YSc4 [I4/mmm] | DFT-PBEsol | lowest optical phonon at the zone centre (negative if imaginary) 78.92 cm⁻¹
orthorhombic Nb$_{2}$W$_{2}$Mo [Fmm2] | PET-OMAD-S (machine-learned potential) | lowest optical phonon at the zone centre (negative if imaginary) 74.48 cm⁻¹
monoclinic YScMn$_{2}$CSi$_{2}$ [Cm] | DFT-PBEsol | lowest optical phonon at the zone centre (negative if imaginary) 166.5 cm⁻¹
SbSiTe3 [R-3] | rVV10 | lowest optical phonon at the zone centre (negative if imaginary) 35.06 cm⁻¹
Sc5CN4 [I4/m] | DFT-PBEsol | lowest optical phonon at the zone centre (negative if imaginary) 262.3 cm⁻¹
Au2AgZn4 [R-3m] | MACE-MPA-0 (machine-learned potential) | lowest optical phonon at the zone centre (negative if imaginary) 31.93 cm⁻¹
V5Se2S2 [C2/m] | DFT-PBEsol | lowest optical phonon at the zone centre (negative if imaginary) 141.4 cm⁻¹
orthorhombic Mn$_{2}$Pt$_{5}$Zn [Pbam] | MACE-MPA-0 (machine-learned potential) | lowest optical phonon at the zone centre (negative if imaginary) 46.64 cm⁻¹
monoclinic Ti$_{2}$Fe$_{3}$Pt$_{4}$ [C2/m] | DFT (r2SCAN) | lowest optical phonon at the zone centre (negative if imaginary) 77.47 cm⁻¹
Ta8Rh [I4/mmm] | DFT-PBEsol | lowest optical phonon at the zone centre (negative if imaginary) 92.97 cm⁻¹
monoclinic Sn$_{3}$Ge$_{2}$S$_{5}$Se$_{5}$ [Cm] | rVV10 | lowest optical phonon at the zone centre (negative if imaginary) 38.85 cm⁻¹
YNi4Sn6 [I-42m] | DFT-PBEsol | lowest optical phonon at the zone centre (negative if imaginary) 43.27 cm⁻¹
tetragonal Ba$_{2}$Sr$_{2}$P$_{2}$O [I4/mmm] | DFT (LDA) | lowest optical phonon at the zone centre (negative if imaginary) 43.91 cm⁻¹
tetragonal La$_{2}$BiTe [I4$_{1}$/amd] | DFT-PBEsol | lowest optical phonon at the zone centre (negative if imaginary) 46.94 cm⁻¹
tetragonal HfMn$_{4}$P$_{2}$ [P4$_{2}$/mnm] | DFT (r2SCAN) | lowest optical phonon at the zone centre (negative if imaginary) 87.42 cm⁻¹
rhombohedral MgSc$_{2}$MnO$_{6}$ [R-3] | CHGNet 0.3.0 (machine-learned potential) | lowest optical phonon at the zone centre (negative if imaginary) 186.3 cm⁻¹
hexagonal CaIn$_{2}$Bi$_{2}$ [P6$_{3}$/mmc] | PET-OMAD-S (machine-learned potential) | lowest optical phonon at the zone centre (negative if imaginary) 15.58 cm⁻¹
monoclinic CsAuTe$_{2}$Se [C2/c] | DFT-PBEsol | lowest optical phonon at the zone centre (negative if imaginary) 15.93 cm⁻¹
BaMgZn2Ga2 [P-3m1] | SevenNet-0 (machine-learned potential) | lowest optical phonon at the zone centre (negative if imaginary) 48.74 cm⁻¹
orthorhombic LaNi$_{2}$Zn$_{5}$ [Immm] | DFT-PBEsol | lowest optical phonon at the zone centre (negative if imaginary) 70.11 cm⁻¹
monoclinic RuCo$_{2}$Ni$_{2}$ [C2/m] | DFT-PBEsol | lowest optical phonon at the zone centre (negative if imaginary) 152.0 cm⁻¹
cubic TiPdNiAl [F-43m] | SevenNet-l3i5 (machine-learned potential) | lowest optical phonon at the zone centre (negative if imaginary) 47.85 cm⁻¹
monoclinic Ti$_{2}$Nb$_{2}$In [C2/m] | DFT-PBEsol | lowest optical phonon at the zone centre (negative if imaginary) 61.90 cm⁻¹
rhombohedral Ag$_{5}$Cu$_{2}$ [R-3m] | DFT-PBEsol | lowest optical phonon at the zone centre (negative if imaginary) 36.00 cm⁻¹
CaLa2As2 [P4/mbm] | DFT-PBEsol | lowest optical phonon at the zone centre (negative if imaginary) 73.40 cm⁻¹
tetragonal CaRh$_{2}$GaGe [P4/nmm] | DFT-PBEsol | lowest optical phonon at the zone centre (negative if imaginary) 58.04 cm⁻¹
MgYAu2 [P4/mmm] | PET-OMat-S (machine-learned potential) | lowest optical phonon at the zone centre (negative if imaginary) 55.64 cm⁻¹
tetragonal CdHg$_{4}$Se$_{2}$Te$_{3}$ [I-4m2] | Stillinger-Weber (force field) | lowest optical phonon at the zone centre (negative if imaginary) 31.92 cm⁻¹
hexagonal MnCo$_{3}$ [P-6m2] | PET-OMat-S (machine-learned potential) | lowest optical phonon at the zone centre (negative if imaginary) 120.7 cm⁻¹
rhombohedral Mg$_{4}$Pt$_{2}$PdAg [R-3m] | EAM (force field) | lowest optical phonon at the zone centre (negative if imaginary) 65.45 cm⁻¹
monoclinic WTi$_{3}$Mo$_{2}$C$_{6}$ [C2/m] | DFT-PBEsol | lowest optical phonon at the zone centre (negative if imaginary) 130.2 cm⁻¹
monoclinic Ba$_{7}$Sb$_{4}$O [C2/m] | SevenNet-l3i5 (machine-learned potential) | lowest optical phonon at the zone centre (negative if imaginary) -51.68 cm⁻¹